Within r2SCAN, a two-dimensional crystal of As2 Ge1 Te4 in R-3m (1 layer) is found to have a hole mass (harmonic mean over directions) of 0.277 m_e.
In3 Li2 Na1 Nb3 Rh3 in Imm2 was studied in HSE06 (remark: doubtful), where its hole mass (harmonic mean over directions) equals 0.347 m_e.